Computed values

formula & space group & case & functional & remark & result \\
\hline
intermetallic NiGa5 & #140 & Pt replacing Ni, 1-in-4 replacement & PBEsol & doubtful & density of electronic states g(E) within roughly 0.4 eV on either side of the Fermi level 0.244 states/eV per atom \\
rock-salt ZrC & Fm-3m & Li substituting for Zr, 1 in 16 & r2SCAN & - & density of electronic states g(E) within roughly 0.4 eV on either side of the Fermi level 0.259 states/eV per atom \\
AuSn3Sb (gold tin antimonide) & #14 & - & PBEsol & - & density of electronic states g(E) within roughly 0.4 eV on either side of the Fermi level 0.441 states/eV per atom; G_H 14.03 GPa; Hill Young's modulus E_H 38.72 GPa; ν_VRH 0.380; longitudinal wave speed c_L in a polycrystal 2.941 km/s; polycrystalline shear wave velocity 1.292 km/s \\
V12Al3Ge (vanadium aluminum germanide) & #47 & Zn replacing Al (site 2 of 2), 1-in-6 replacement & r2SCAN & - & density of electronic states g(E) within roughly 0.4 eV on either side of the Fermi level 1.278 states/eV per atom \\